Simulation summary

Within r2SCAN, the 193Ir Mössbauer spectrum of tetragonal scandium tantalum iridium boride Sc$_2$TaIr$_5$B$_2$ (space group #127) is found to have a site-averaged isomer shift δ$_{IS}$ (rel. to Ir metal) of 0.49 mm/s.
Within r2SCAN, the 193Ir Mössbauer spectrum of orthorhombic iridium zinc boride Ir$_{11}$Zn$_6$B$_6$ (space group #47) is found to have a site-averaged isomer shift δ$_{IS}$ (rel. to Ir metal) of -0.79 mm/s.
The 193Ir Mössbauer spectrum of Rh5Ir4Zn (space group P4/mmm) was studied in r2SCAN, where its site-averaged isomer shift δ$_{IS}$ (rel. to Ir metal) equals 0.47 mm/s.
The 193Ir Mössbauer spectrum of V2MnIr2CuAl2 (space group P-4m2) was studied in r2SCAN, where its site-averaged isomer shift δ$_{IS}$ (rel. to Ir metal) equals 1.24 mm/s.
Within r2SCAN, the 193Ir Mössbauer spectrum of Sc6Ir5Cu (space group Cmmm) is found to have a site-averaged isomer shift δ$_{IS}$ (rel. to Ir metal) of 1.37 mm/s.
Within r2SCAN, the 193Ir Mössbauer spectrum of orthorhombic intermetallic Mg$_5$NbIr$_6$ (space group #71) is found to have a site-averaged isomer shift δ$_{IS}$ (rel. to Ir metal) of 0.09 mm/s.
The 193Ir Mössbauer spectrum of IrSi3P2 (space group P1) was studied in r2SCAN, where its site-averaged isomer shift δ$_{IS}$ (rel. to Ir metal) equals 0.09 mm/s.
The 193Ir Mössbauer spectrum of rhombohedral barium scandium iridium oxide Ba$_4$ScIr$_3$O$_{12}$ (space group #166) was studied in r2SCAN, where its site-averaged isomer shift δ$_{IS}$ (rel. to Ir metal) equals -0.59 mm/s.
Within r2SCAN, the 193Ir Mössbauer spectrum of orthorhombic intermetallic Sc$_5$HfIr$_6$ (space group #71) is found to have a site-averaged isomer shift δ$_{IS}$ (rel. to Ir metal) of 1.15 mm/s.
Within r2SCAN, the 193Ir Mössbauer spectrum of Fr2Na2IrO4 (space group C2/m) is found to have a site-averaged isomer shift δ$_{IS}$ (rel. to Ir metal) of 1.72 mm/s.
The 193Ir Mössbauer spectrum of tetragonal calcium iridium gallium silicide Ca$_2$Ir$_4$GaSi$_3$ (space group #115) was studied in r2SCAN, where its site-averaged isomer shift δ$_{IS}$ (rel. to Ir metal) equals 0.74 mm/s.
Within r2SCAN, the 193Ir Mössbauer spectrum of orthorhombic intermetallic NiIr$_3$ (space group #44) is found to have a site-averaged isomer shift δ$_{IS}$ (rel. to Ir metal) of 0.31 mm/s.